Calculated properties

PET-OMat-S (machine-learned potential) gives IrNiCu2Al4 (space group Pmmm) a G_VRH of 51.42 GPa and a Hill Young's modulus E_H of 138.3 GPa.